We ran optB88-vdW//rev-vdW-DF2 on the step Al(acac)_ad → Al_ad + acac_ad on the Ru(10-11) slab (acac: acetylacetonate) (remark: the same calculation in rev-vdW-DF2 missed its lab check; the barrier may be too low, as DFT didn't follow the whole path) and found that its activation barrier from the adsorbed reactant is 1.45 eV.
When the gas-phase dissociation SnH3(NHMe)⁻ → SnH2(NHMe)⁻ + H is calculated with ωB97M-V//ωB97X-D3(BJ) (remark: not checked against measurements; the ion is at best metastable), the dissociation energy at 0 K is 0.91 eV.
We ran r²SCAN+rVV10 on the reaction O-HfBr3* + H2O → O-HfBr2(OH)* + HBr (co-reactant's ligand exchange; following O-H* + HfBr4 → O-HfBr3* + HBr; the grafted Hf is bonded to two O and one OH of the surface) on hydroxylated monoclinic-phase HfO2 (-111), OH site density 2.3 per nm² terminal plus 2.3 per nm² bridging (1.31 nm² cell) (remark: not checked against measurements; other bonds change too) and found that its reaction energy (from the separated reactants to the separated products) is 0.21 eV, its reaction energy (from the separated reactants to the adsorbed products, before desorption) is -0.42 eV and its desorption energy of the gaseous product is 0.63 eV.
We ran r²SCAN ΔSCF on substitutional Al in diamond-cubic germanium (Fd-3m) (at the measured lattice, charge -1, atom: Ge with 1 Al at 2.44 Å and 3 Ge at 2.44 Å, 2.4 Å from the defect) (remark: such values missed their lab check; one k-point can split like atoms by about 0.3 eV) and found that its core-level Ge 2p binding-energy shift (relative to the perfect crystal) is -0.60 eV, its initial-state part of the Ge 2p shift (relative to the perfect crystal) is -0.59 eV and its final-state (screening) part of the Ge 2p shift (relative to the perfect crystal) is -0.01 eV.
When Y-doped polar orthorhombic (Pca2_1) HfO2 with Y on 6.25% of cation sites, compensating vacancies on 1.56% and uncompensated vacancies on 1.56% of the O sites (stress-free, one quasi-random Hf30Y2O62 cell, single domain, axis 1 the long one and 3 along the polarization as counted from fluorite) is calculated with HSE06 (remark: not checked against measurements), the elastic constant C11 is 356 GPa, the elastic constant C22 is 395 GPa, the elastic constant C33 is 392 GPa, the elastic constant C23 is 129 GPa, the elastic constant C13 is 106 GPa and the elastic constant C12 is 140 GPa.
We ran B2GP-PLYP-D3(BJ)//ωB97X-D3(BJ) on the SF3Br + F⁺ + 2e⁻ channel in the electron ionization of gas-phase SF4Br (remark: not checked against measurements; a species has a lower, rearranged form; the neutral has a lower form) and found that its thermochemical threshold energy at 0 K is 18.80 eV.
When Si-doped antipolar orthorhombic Pbca ZrO2 with 6.25% of the cation sites occupied by Si (stress-free, one quasi-random Zr30Si2O64 cell) is calculated with PBEsol (remark: not checked against measurements), the shortest edge of the pseudocubic cell is 5.006 Å, the middle edge of the pseudocubic cell is 5.067 Å and the longest edge of the pseudocubic cell is 5.207 Å.
We ran transition-state theory on optB88-vdW//r²SCAN+rVV10 on the reaction Hthd → C11H19O2* + H* (by C-H scission, with the H going to the surface's N; Hthd = 2,2,6,6-tetramethyl-3,5-heptanedione (enol)) on clean TiN(100) (1.78 nm² cell, gas at 10 Pa) (remark: r2SCAN+rVV10 missed its lab check on sticking probabilities; with estimated vibrations) and found that its log10 of the rate constant of the reaction from the adsorbed state in s⁻¹ (250 °C) is -4.7.
When the reaction BO* → B* + O* on Rh(211) is calculated with harmonic transition-state theory on r²SCAN+rVV10//rev-vdW-DF2 (remark: the same calculation in rev-vdW-DF2 missed its lab check on barriers; the slab's lower magnetic state isn't used), the log10 of the forward rate constant in s⁻¹ (200 °C) is -6.8, the log10 of the forward rate constant in s⁻¹ (300 °C) is -3.5, the log10 of the forward rate constant in s⁻¹ (400 °C) is -1.1 and the log10 of the backward rate constant in s⁻¹ (300 °C, per site at unit coverages) is 3.8.
We ran PBEsol on r²SCAN geometries on interstitially incorporated Ca in amorphous AlN (Fermi level at mid-gap) (remark: not checked against measurements; a learned potential made the glass) and found that its most stable charge state is 2 e.
We ran HSE06 on r²SCAN geometries on an O atom (bonded to 2 In and 1 Zn; to 3 In without the defect; 2.62 Å from the defect) at interstitial H (charge -1; as a hydroxyl; nearest metals Zn at 2.4 Å, Zn at 2.5 Å, Zn at 2.6 Å, In at 2.8 Å and Zn at 3.1 Å) in amorphous InGaZnO_x (In/Ga/Zn molar ratio 1/1/2) (remark: such values missed their lab check; a learned potential made the glass; it may ionize in a larger cell; metals trap two of the electrons, and in HSE06 such forms are almost never as stable as charge +1) and found that its quadrupole coupling C_Q of ¹⁷O is 5.46 MHz.
When an O atom (bonded to 1 In and 3 Zn; 2.89 Å from the defect) at interstitial H (charge -1; as a hydroxyl; nearest metals Zn at 2.4 Å, Zn at 2.4 Å, Zn at 2.5 Å, Zn at 2.5 Å and Ga at 2.6 Å) in InGaZnO4 (amorphous, low density, 4.75 g/cm³) is calculated with r²SCAN (remark: such values missed their lab check; a learned potential made the glass; it may ionize in a larger cell; metals trap two of the electrons, and in HSE06 such forms are almost never as stable as charge +1), the quadrupole coupling C_Q of ¹⁷O is 0.95 MHz and the field-gradient asymmetry η is 0.78.
When the gas-phase dissociative ionization e⁻ + MnMe2 → MnMe + CH3⁺ + 2 e⁻ is calculated with r²SCAN-D4//ωB97X-D3(BJ) (remark: not checked against measurements; a ground state's spin is unsure), the thermochemical threshold energy at 0 K is 12.71 eV.
When gaseous RuH(OSi(OH)3)(C6H6) is calculated with ωB97X-D3(BJ), the dipole moment is 3.69 D.
We ran r²SCAN+rVV10 on a C atom (in C6H13S; bonded to 3 H and C) of reacted HexSH (split into C6H13S (on W) and H (on W)) on bare W(110) (coverage 0.88 per nm²) (remark: other products may be lower) and found that its bond length C-H is 1.09 Å, its bond length C-C is 1.52 Å and its height above the adsorbate-free surface's top heavy atom is 3.8 Å.
We ran PBEsol + Kubo-Greenwood on randomly distributed H interstitials in aluminum (Al) (Fm-3m) (5.8 per 100 lattice sites, atoms at rest, averaged over directions) (remark: not checked against measurements) and found that its residual resistivity is 4.2 μΩ cm and its residual resistivity per defect concentration is 0.73 μΩ cm per % of sites.
We ran r²SCAN+rVV10//rev-vdW-DF2 on the reaction CH2C(C)CH2* → CH2CC* + CH2* on Mo/N-terminated β-Mo2N(001) (remark: not checked against measurements; the program warned about an electronic state) and found that its reaction energy (each species adsorbed separately) is 0.28 eV.
We ran collision theory for hard spheres 5 Å across on the gas-phase reaction HfCpCl3 + Si(O)(OSiH3)2 → Hf(OSiCl(OSiH3)2)CpCl2 (second reactant: a molecular model of a silanone, which is an Si=O; surface modeled: silica) (remark: not checked against measurements; no saddle was found, and the real rate may be far lower) and found that its log10 of an upper bound on the rate constant in cm³ molecule⁻¹ s⁻¹ (100 °C, high-pressure limit) is -9.7, its log10 of an upper bound on the rate constant in cm³ molecule⁻¹ s⁻¹ (200 °C, high-pressure limit) is -9.6, its log10 of an upper bound on the rate constant in cm³ molecule⁻¹ s⁻¹ (300 °C, high-pressure limit) is -9.6 and its log10 of an upper bound on the rate constant in cm³ molecule⁻¹ s⁻¹ (400 °C, high-pressure limit) is -9.5.
When CHCHCH on Hf/N-terminated HfN(100) is calculated with rev-vdW-DF2 (remark: the program warned about an electronic state), the shortest bond from adsorbate C to surface Hf is 2.26 Å, the longest C-H bond length within the adsorbate is 1.11 Å and the C-C bond length within the adsorbate is 1.42 Å.
We ran LAK on r²SCAN geometries on an O atom (bonded to 1 In, 1 Ga and 1 Zn; 2.79 Å from the defect) at an O vacancy (charge 0; the missing O was bonded to 2 In, 1 Ga and 1 Zn; nearest metals In at 1.7 Å, Zn at 1.9 Å, In at 2.5 Å, Ga at 2.6 Å and Zn at 3.5 Å) in amorphous InGaZnO_x (In/Ga/Zn molar ratio 4/2/3) (remark: such values missed their lab check; a learned potential made the glass; it may ionize in a larger cell) and found that its quadrupole coupling C_Q of ¹⁷O is 4.93 MHz.
We ran rev-vdW-DF2 on CH3CH(CH3)NCCH2 on Ni/Si-terminated NiSi(111) (remark: this method missed its lab check) and found that its adsorption energy (negative if bound) is -2.68 eV and its formation energy (against CH4(g), NH3(g) and H2(g)) is 3.48 eV.
When TiO2:La,Mo (rutile, 2 La_Ti + 1 Mo_Ti in 8 f.u.) (lowest arrangement found, stress-free, space group P1, the ideal rutile cell's axes a ≤ b, single domain at 0 K and fixed strain) is calculated with r²SCAN+rVV10 with PBEsol's Born charges and ε∞ (remark: this method missed its lab check; the rutile cell is partly reconstructed; the cell is polar, so this may be a frozen ferroelectric's response; undoped rutile TiO2 comes out much too soft), the lowest principal static permittivity is 15.1, the middle principal static permittivity is 21.4 and the highest principal static permittivity is 72.3.
When COH* → CO* + H* on Ni(111) is calculated with harmonic transition-state theory on r²SCAN+rVV10//rev-vdW-DF2 (remark: the same calculation in rev-vdW-DF2 missed its lab check on barriers), the log10 of the forward rate constant in s⁻¹ (200 °C) is 3.2, the log10 of the forward rate constant in s⁻¹ (300 °C) is 4.9, the log10 of the forward rate constant in s⁻¹ (400 °C) is 6.0 and the log10 of the backward rate constant in s⁻¹ (300 °C, per site at unit coverages) is -5.3.
We ran rev-vdW-DF2 on the reaction Ir(MeCp)(cod)* → Ir(cyclo[CCH2CH2CHCHCH2CH2CH])(MeCp)* + H* on Ir(211) (cod: 1,5-cyclooctadiene) and found that its C-H distance in the transition state (breaking bond) is 1.40 Å, its magnitude of the transition state's imaginary frequency (rigid slab) is 713 cm-1, its net Bader charge on the adsorbate in the transition state is -0.20 e and its zero-point correction to the forward barrier is -0.13 eV.
We ran r²SCAN+rVV10 on a top Zr atom (originally bonded to 6 O) carrying 2 tfac (the surface has 2 H on its O atoms; tfac = trifluoroacetylacetonate) on clean (-111)-oriented slab of monoclinic ZrO2 (1.33 nm² cell) (remark: a state may be metastable; crowded by its periodic images) and found that its Bader charge of the Zr atom is 2.71 e, its total Bader charge of the ligands is -1.58 e, its outward displacement of the Zr atom is 0.06 Å, its length of the Zr atom's shortest bond to the surface is 2.04 Å and its number of the Zr atom's remaining bonds to the surface is 5.
When an O atom (bonded to 1 In and 2 Ga at 1.88 to 2.14 Å) in amorphous InGaZnO_x (In/Ga/Zn molar ratio 2/2/1) (defect-free, quenched sample 6) is calculated with r²SCAN with semicore states (remark: such values missed their lab check; a learned potential made the glass), the quadrupole coupling C_Q of ¹⁷O is 6.24 MHz.
We ran r²SCAN on HSE06 geometries on O-site As in β-gallia (C2/m) (charge +2, spin 1/2, on the O site with 3 Ga at a mean 1.91 Å, about C1 symmetry, nucleus: O with 1 As at 1.83 Å and 2 Ga at 1.93 to 2.13 Å, 1.83 Å from the atom with the most spin) (remark: this charge is never the stable one; in a test radical the isotropic part was over 25% off the all-electron value) and found that its isotropic ¹⁷O hyperfine coupling a is -10.6 MHz and its axial ¹⁷O hyperfine coupling b (A∥ = a + 2b) is -9.79 MHz.
When the isolated neutral Li–Xe diatomic system (lowest electronic state found, relative to the separate atoms) is calculated with scalar-relativistic LDA (remark: not checked against measurements), the interaction energy (1.4 Å apart) is 11.98 eV, the interaction energy (1.5 Å apart) is 8.464 eV, the interaction energy (1.6 Å apart) is 5.934 eV, the interaction energy (1.8 Å apart) is 2.853 eV, the interaction energy (2 Å apart) is 1.336 eV and the interaction energy (2.2 Å apart) is 0.611 eV.
When the gas-phase dissociative electron attachment e⁻ + EtNH2 → CH2NH2 + CH3⁻ (parent molecule: ethylamine) is calculated with B2GP-PLYP-D3(BJ)//ωB97X-D3(BJ) (remark: not checked against measurements), the thermochemical threshold energy at 0 K is 3.42 eV.
When the reaction O-H* + Mo(NtBu)2(NMe2)2 → O-Mo(NtBu)2(NMe2)* + HNMe2 (Mo(NtBu)2(NMe2)2 = bis(tert-butylimido)bis(dimethylamido)molybdenum) at a full inhibitor layer of bis(dimethylamino)dimethylsilane (bound by SiMe2(NMe2)2 + H* → SiC4H12N* + C2H7N; 1.8 per nm²) on amorphous Al2O3 with 7.2 OH per 100 Å² of surface (1.11 nm² cell, gas at 10 Pa) is calculated with transition-state theory on optB88-vdW//r²SCAN+rVV10 (remark: not checked against measurements; an unconfirmed saddle; crowded by its periodic images; one patch of a glass that a learned potential made; the separated products may be too high; the slab has a lower form; with estimated vibrations), the log10 of the net rate per site in s⁻¹, ignoring competing reactions (150 °C) is -9.8, the log10 of the net rate per site in s⁻¹, ignoring competing reactions (250 °C) is -9.2 and the log10 of the net rate per site in s⁻¹, ignoring competing reactions (350 °C) is -8.7.
We ran LDA on r²SCAN+rVV10 geometries on a 180° domain wall of (010) orientation in Hf0.5Zr0.5O2 in its polar orthorhombic Pca2_1 structure (with the tetragonal pattern kept and the polar layers shifted by half a cell, cations ordered in planes that alternate along c) (remark: not checked against measurements) and found that its wall energy is 344.2 mJ/m² and its barrier for the whole wall to move one step (with oxygen staying in its cation tetrahedron) is 97.4 mJ/m².
We ran LAK + defect scattering theory on off-center C on Al's site in OsAl (Pm-3m) (remark: not checked against measurements; may not be converged with the cell's size; spin-orbit coupling would change it) and found that its residual resistivity in the dilute limit is 5.74 μΩ cm per at.%.